When a Ga atom (neighbours O at 1.80, 1.83, 1.87 and 1.87 Å; nearest metal Zn at 2.84 Å) in low-density non-crystalline InGaZnO4 (mass density 5.24 g/cm³) (quenched structure 3, no defects) is calculated with HSE06 ΔSCF on r²SCAN geometries (remark: not checked against measurements; a learned potential made the glass), the Ga 2p chemical shift in binding energy, referenced to the average of all Ga sites in the defect-free film is -0.11 eV.